According to r2SCAN, Al₂CuRu₃ [P3m1, No. 156] has an ab-plane electron-phonon resistivity at 300 K of 48.00 micro-ohm cm, a phonon-limited resistivity along the c axis at 300 K of 89.02 micro-ohm cm, an electron-phonon coupling constant λ of 0.972 and a 300 K electron mean free path of 2.130 nm.

According to MACE-MPA-0 (machine-learned potential), Ba₃La₂O₉Y₂ [R3, No. 146] has a Hill shear modulus of 37.97 GPa, an E_Hill of 100.2 GPa, an elastic constant C11 of 153.2 GPa, an elastic constant C12 of 75.89 GPa, an elastic constant C13 of 49.58 GPa and an elastic constant C33 of 175.9 GPa.

At the HISS level, CoNiSi₂Zr [I4̄m2, No. 119] (uniaxial [001] strain of -1%) shows a calculated bandgap of 0.00 eV.

At the PBEsol level, Cs2LiAlCl6 [P-3m1] shows a volume of 26.4 Å^3/atom.

According to PET-MAD-S 1.6 (machine-learned potential), GeN₄Sc₂Zn [I4̄, No. 82] has an incompressibility of 156 GPa.

According to PET-OMat-S (machine-learned potential), Ta3CrMo2Co3Pt3 [P-1] has a Hill shear modulus of 105.5 GPa, an E_Hill of 272.6 GPa, a max. Γ phonon freq. (computed cell) of 249.8 cm-1, an enthalpy of mixing ΔH_mix from the Pmmm end members TaMoCoPt and TaCrCoPt of 7.946 meV/atom, a Poisson's ratio (Voigt–Reuss–Hill average) of 0.292 and a longitudinal sound velocity vl (polycrystalline) of 4.927 km s⁻¹.

At the PET-OMat-S (machine-learned potential) level, KTlI2 [R3m] shows a Hill shear modulus of 5.18 GPa, an E_Hill of 13.53 GPa, an elastic constant C11 of 16.35 GPa, an elastic constant C12 of 8.01 GPa, an elastic constant C13 of 8.61 GPa and an elastic constant C33 of 22.95 GPa.

According to r2SCAN+SOC, Mg2Zn3S4Se [R3m] has a volume of 21.4 Å^3/atom.